{"compound": "Rh3In", "space_group": "P63/mmc, #194", "method": "r²SCAN", "phonon-limited resistivity at 300 K along the most conductive direction (r2SCAN) [μΩ cm]": 18.68}
{"compound": "Li7Pd2", "space_group": "P-3m1", "method": "r²SCAN", "phonon-limited resistivity at 300 K along the most conductive direction (r2SCAN) [μΩ cm]": 12.83, "resistivity anisotropy ρ_max/ρ_min (r2SCAN)": 1.21, "ρph(77 K) from Ziman's formula with r2SCAN [μΩ cm]": 2.26, "phonon-limited temperature coefficient of resistivity α (r2SCAN, 300 K) [% per K]": 0.38, "electron transport lifetime τtr at 300 K (Drude model, r2SCAN) [fs]": 12.8, "Drude plasma frequency calculated with r2SCAN [eV]": 5.14}